We ran LAK ΔSCF on r²SCAN geometries on a Ga atom (neighbours O at 1.82, 1.91 and 1.95 Å; H at 1.57 Å; nearest metal Zn at 2.97 Å; 1.57 Å from the defect) at an O vacancy holding one H (charge -1; as H on metal; the missing O was bonded to 1 In, 1 Ga and 1 Zn; nearest metals Zn at 1.8 Å, In at 1.8 Å, In at 2.8 Å, In at 2.9 Å and Ga at 3.1 Å) in amorphous indium gallium zinc oxide with an atomic ratio of In:Ga:Zn = 4:2:3 (remark: not checked against measurements; a learned potential made the glass; metals trap two of the electrons, and in HSE06 such forms are almost never as stable as charge +1; without the cell's charged background, about 0.2 eV higher per unit of positive charge) and found that its core-level Ga 2p binding-energy shift (relative to its element's mean in the defect-free film) is 0.09 eV.
We ran r²SCAN ΔSCF on HSE06 geometries on a Ga atom (bonded to 5 O at 1.83 to 2.04 Å; 2.6 Å from the defect's centre; 1.0 Å into the amorphous InGaZnO4 from the interface) at interstitial H (charge +1; 0.5 Å into the amorphous HfO2 from the interface) in a stack of amorphous InGaZnO4 capped with amorphous HfO2 (remark: atoms' shifts narrowly missed their lab check; one small model of the interface) and found that its core-level Ga 2p binding-energy shift (relative to the same atom without the defect) is 0.64 eV.
We ran PBEsol ΔSCF on r²SCAN geometries on Ga_Zn–V_Zn in InGaZnO4 (indium gallium zinc oxide) (space group P2/m) (Ga and Zn ordered in rows, charge -1, atom: Ga with 5 O at 1.88 to 2.03 Å, part of the defect) (remark: such values missed their lab check, which had only other elements) and found that its core-level Ga 2p binding-energy shift (relative to the perfect crystal) is -0.23 eV.
When Sb on Ga's site in CuAu-I ordered InGaAs2 (space group P-4m2) (In and Ga in alternate (001) planes (the real alloy is mostly random), charge +2, atom: Ga with 4 As at 2.46 to 2.53 Å, 4.2 Å from the defect) is calculated with r²SCAN ΔSCF (remark: such values missed their lab check, which had only other elements; one k-point can split like atoms by about 0.3 eV), the core-level Ga 2p binding-energy shift (relative to the perfect crystal) is 0.48 eV, the initial-state part of the Ga 2p shift (relative to the perfect crystal) is 0.49 eV and the final-state (screening) part of the Ga 2p shift (relative to the perfect crystal) is -0.01 eV.
When a Ga atom (neighbours O at 1.92, 1.97, 1.97, 2.00, 2.01 and 2.12 Å; nearest metal Ga at 2.89 Å; 3.63 Å from the defect) at interstitial H (charge +1; as a hydroxyl; nearest metals Ga at 2.4 Å, Ga at 2.5 Å, Ga at 2.8 Å, Ga at 3.3 Å and Ga at 3.3 Å) in amorphous Ga2O3 is calculated with r²SCAN ΔSCF (remark: not checked against measurements; a learned potential made the glass; includes a lasting rearrangement of the glass; without the cell's charged background, about 0.2 eV higher per unit of positive charge), the core-level Ga 2p binding-energy shift (relative to its element's mean in the defect-free film) is -0.46 eV.
When interstitial Ga in diamond cubic Si (space group Fd-3m) (charge +1, atom: Ga with 10 Si at 2.49 to 2.78 Å, part of the defect) is calculated with r²SCAN ΔSCF (remark: such values missed their lab check, which had only other elements; one k-point can split like atoms by about 0.3 eV), the core-level Ga 2p binding-energy shift (relative to Ga on Si's site at charge -1) is 1.75 eV, the initial-state part of the Ga 2p shift (relative to Ga on Si's site at charge -1) is 1.70 eV and the final-state (screening) part of the Ga 2p shift (relative to Ga on Si's site at charge -1) is 0.05 eV.
When a Ga atom (with a share of the trapped electrons; neighbours O at 1.87, 1.91 and 1.95 Å; nearest metal In at 2.63 Å; 1.64 Å from the defect) at an O vacancy holding one H (charge -1; as H on metal; the missing O was bonded to 2 In and 2 Zn; nearest metals Ga at 1.6 Å, In at 1.6 Å, Zn at 2.1 Å, Ga at 3.2 Å and Zn at 3.4 Å) in amorphous indium gallium zinc oxide with an atomic ratio of In:Ga:Zn = 3:1:1 is calculated with HSE06 ΔSCF on r²SCAN geometries (remark: not checked against measurements; a learned potential made the glass; it may ionize in a larger cell; metals trap two of the electrons, and in HSE06 such forms are almost never as stable as charge +1; without the cell's charged background, about 0.2 eV higher per unit of positive charge), the core-level Ga 2p binding-energy shift (relative to its element's mean in the defect-free film) is -0.41 eV.
We ran LAK ΔSCF on r²SCAN geometries on a Ga atom (neighbours O at 1.82, 1.87, 2.06 and 2.34 Å; H at 1.55 Å; nearest metal Ga at 2.87 Å; 1.55 Å from the defect) at an O vacancy holding two H (charge 0; as two H on metals; the missing O was bonded to 1 In and 2 Ga; nearest metals Ga at 1.9 Å, Ga at 2.0 Å, In at 2.3 Å, In at 3.2 Å and Ga at 3.2 Å) in amorphous In-Ga-O with In:Ga = 3:1 (remark: not checked against measurements; a learned potential made the glass) and found that its core-level Ga 2p binding-energy shift (relative to its element's mean in the defect-free film) is 0.05 eV.
When a Ga atom (bonded to 5 O at 1.82 to 1.99 Å; 2.0 Å into the β-Ga2O3 from the interface) in a stack of a-SiO2/β-Ga2O3(001) is calculated with PBEsol ΔSCF on HSE06 geometries (remark: atoms' shifts narrowly missed their lab check; one small model of the interface), the core-level Ga 2p binding-energy shift (relative to the mean line inside the β-Ga2O3) is 0.69 eV, the initial-state part of the Ga 2p shift (relative to the mean line inside the β-Ga2O3) is 0.60 eV and the final-state (screening) part of the Ga 2p shift (relative to the mean line inside the β-Ga2O3) is 0.09 eV.
When a Ga atom (with a share of the trapped electrons; neighbours O at 1.84, 1.86 and 1.91 Å; nearest metal Zn at 2.57 Å; 1.65 Å from the defect) at an O vacancy (charge 0; the missing O was bonded to 2 Ga and 1 Zn; nearest metals Zn at 1.6 Å, Ga at 1.6 Å, Ga at 1.6 Å, Ga at 3.1 Å and Ga at 3.3 Å) in amorphous In-Ga-Zn oxide (In:Ga:Zn = 1:2:1) is calculated with LAK ΔSCF on r²SCAN geometries (remark: not checked against measurements; a learned potential made the glass), the core-level Ga 2p binding-energy shift (relative to its element's mean in the defect-free film) is -0.08 eV.
When a Ga atom (with a share of the trapped electrons; neighbours O at 1.88, 1.94 and 2.00 Å; nearest metal Zn at 2.42 Å; 4.23 Å from the defect) at interstitial H (charge -1; as a hydroxyl; nearest metals Zn at 2.4 Å, Zn at 2.4 Å, Zn at 2.5 Å, In at 2.8 Å and In at 2.9 Å) in amorphous indium gallium zinc oxide with an atomic ratio of In:Ga:Zn = 3:1:2 is calculated with LAK ΔSCF on r²SCAN geometries (remark: not checked against measurements; a learned potential made the glass; metals trap two of the electrons, and in HSE06 such forms are almost never as stable as charge +1; without the cell's charged background, about 0.2 eV higher per unit of positive charge), the core-level Ga 2p binding-energy shift (relative to its element's mean in the defect-free film) is -0.49 eV.
When a Ga atom (neighbours O at 1.81, 1.81 and 1.90 Å; H at 1.59 Å; nearest metal Zn at 3.11 Å; 1.59 Å from the defect) at an O vacancy holding one H (charge +1; as H on metal; the missing O was bonded to 3 Ga; nearest metals Ga at 1.8 Å, Ga at 2.0 Å, Ga at 2.1 Å, Ga at 2.8 Å and Ga at 3.4 Å) in amorphous indium gallium zinc oxide with an atomic ratio of In:Ga:Zn = 1:4:1 is calculated with r²SCAN ΔSCF (remark: not checked against measurements; a learned potential made the glass; without the cell's charged background, about 0.2 eV higher per unit of positive charge), the core-level Ga 2p binding-energy shift (relative to its element's mean in the defect-free film) is -0.32 eV.
When a Ga atom (bonded to 4 N at 1.95 to 1.96 Å; 3.4 Å from the defect's centre; 4.2 Å into the Al0.25Ga0.75N from the interface at the Ga face (0001) of GaN) at interstitial H (charge +1; 5.4 Å into the Al0.25Ga0.75N from the interface at the Ga face (0001) of GaN) in a stack of fully strained Al0.25Ga0.75N on (0001) GaN is calculated with HSE06 ΔSCF (remark: atoms' shifts narrowly missed their lab check; one small model of the interface; the alloy is an ordered stand-in), the core-level Ga 2p binding-energy shift (relative to the same atom without the defect) is 0.36 eV.
When the V_P defect in zincblende gallium monophosphide (space group F-43m) (charge +1, atom: Ga with 3 P at 2.38 to 2.44 Å, 2.1 Å from the defect) is calculated with HSE06 ΔSCF on r²SCAN geometries (remark: such values missed their lab check, which had only other elements), the core-level Ga 2p binding-energy shift (relative to the perfect crystal) is 0.12 eV.
When B_Ga–V_Ga in zincblende gallium monoarsenide (charge -3, atom: Ga with 4 As at 2.42 to 2.49 Å, 3.9 Å from the defect) is calculated with HSE06 ΔSCF on r²SCAN geometries (remark: such values missed their lab check, which had only other elements; one k-point can split like atoms by about 0.3 eV), the core-level Ga 2p binding-energy shift (relative to the perfect crystal) is -0.84 eV.
When a Ga atom (neighbours O at 1.82, 1.86, 1.87 and 1.88 Å; nearest metal Ga at 2.74 Å) in amorphous indium gallium zinc oxide with an atomic ratio of In:Ga:Zn = 2:1:3 (quenched, defect-free, sample ID 1) is calculated with LAK ΔSCF on r²SCAN geometries (remark: not checked against measurements; a learned potential made the glass), the core-level Ga 2p binding-energy shift (relative to its element's mean in the defect-free film) is 0.08 eV.
When As_N–Ga_i in wurtzite gallium mononitride (space group P63mc) (charge +1, atom: Ga with 2 N at 1.96 to 1.97 Å, 3 Ga at 2.15 to 2.67 Å and 1 As at 2.43 Å, part of the defect) is calculated with PBEsol ΔSCF on r²SCAN geometries (remark: such values missed their lab check, which had only other elements), the core-level Ga 2p binding-energy shift (relative to the perfect crystal) is 0.39 eV.
When a Ga atom (with a share of the trapped electrons; neighbours O at 1.89, 1.91, 2.04 and 2.10 Å; nearest metal Ga at 2.45 Å; 2.42 Å from the defect) at interstitial H (charge -1; as a hydroxyl; nearest metals Ga at 2.4 Å, Zn at 2.7 Å, Ga at 2.9 Å, In at 3.1 Å and In at 3.2 Å) in amorphous indium gallium zinc oxide with an atomic ratio of In:Ga:Zn = 1:3:2 is calculated with LAK ΔSCF on r²SCAN geometries (remark: not checked against measurements; a learned potential made the glass; metals trap two of the electrons, and in HSE06 such forms are almost never as stable as charge +1; includes a lasting rearrangement of the glass; without the cell's charged background, about 0.2 eV higher per unit of positive charge), the core-level Ga 2p binding-energy shift (relative to its element's mean in the defect-free film) is -0.32 eV.
When a Ga atom (neighbours O at 1.88, 1.88, 1.90 and 2.28 Å; H at 1.61 Å; nearest metal Ga at 2.97 Å; 1.61 Å from the defect) at an O vacancy holding one H (charge +1; as H on metal; the missing O was bonded to 3 Ga; nearest metals Ga at 1.8 Å, Ga at 2.2 Å, Ga at 2.4 Å, Ga at 3.3 Å and Ga at 3.5 Å) in amorphous Ga-Zn oxide (Ga:Zn = 5:1) is calculated with r²SCAN ΔSCF (remark: not checked against measurements; a learned potential made the glass; without the cell's charged background, about 0.2 eV higher per unit of positive charge), the core-level Ga 2p binding-energy shift (relative to its element's mean in the defect-free film) is 0.29 eV.
We ran LAK ΔSCF on r²SCAN geometries on a Ga atom (neighbours O at 1.88, 1.89, 1.95, 2.01 and 2.08 Å; nearest metal Zn at 2.80 Å) in amorphous indium gallium zinc oxide with an atomic ratio of In:Ga:Zn = 2:2:1 (quenched, defect-free, sample ID 6) (remark: not checked against measurements; a learned potential made the glass) and found that its core-level Ga 2p binding-energy shift (relative to its element's mean in the defect-free film) is -0.10 eV.
We ran r²SCAN ΔSCF on HSE06 geometries on a Ga atom (bonded to 3 N at 1.87 to 1.89 Å; 1.0 Å into the GaN from the interface at the Ga face (0001) of GaN) in a stack of SiO2 on polar-face GaN (remark: atoms' shifts narrowly missed their lab check; one small model of the interface) and found that its core-level Ga 2p binding-energy shift (relative to the mean line inside the GaN) is 0.84 eV.
When a Ga atom (neighbours O at 1.83, 1.85, 1.87 and 1.88 Å; nearest metal In at 2.95 Å) in amorphous In-Ga-Zn oxide (In:Ga:Zn = 2:1:1) (defect-free, quenched sample 3) is calculated with LAK ΔSCF on r²SCAN geometries (remark: not checked against measurements; a learned potential made the glass), the core-level Ga 2p binding-energy shift (relative to its element's mean in the defect-free film) is 0.44 eV.
When a Ga atom (neighbours O at 1.87, 1.90, 1.91, 1.93 and 2.29 Å; nearest metal Ga at 3.10 Å; 3.94 Å from the defect) at an O vacancy (charge +2; the missing O was bonded to 1 In and 2 Ga; nearest metals In at 2.1 Å, Ga at 2.2 Å, Ga at 2.3 Å, Ga at 2.7 Å and Ga at 3.2 Å) in amorphous In-Ga-O with In:Ga = 1:1 is calculated with LAK ΔSCF on r²SCAN geometries (remark: not checked against measurements; a learned potential made the glass; includes a lasting rearrangement of the glass; without the cell's charged background, about 0.2 eV higher per unit of positive charge), the core-level Ga 2p binding-energy shift (relative to its element's mean in the defect-free film) is -0.03 eV.
We ran HSE06 ΔSCF on r²SCAN geometries on a Ga atom (neighbours O at 1.83, 1.85, 1.85 and 1.90 Å; nearest metal Ga at 3.02 Å) in amorphous In-Ga-Zn oxide (In:Ga:Zn = 1:1:2) (defect-free, quenched sample 5) (remark: not checked against measurements; a learned potential made the glass) and found that its core-level Ga 2p binding-energy shift (relative to its element's mean in the defect-free film) is 0.20 eV.
We ran HSE06 ΔSCF on r²SCAN geometries on a Ga atom (neighbours O at 1.82, 1.84, 1.87 and 1.88 Å; nearest metal Zn at 2.85 Å) in amorphous Ga-Zn oxide (Ga:Zn = 1:2) (defect-free, quenched sample 2) (remark: not checked against measurements; a learned potential made the glass) and found that its core-level Ga 2p binding-energy shift (relative to its element's mean in the defect-free film) is -0.36 eV.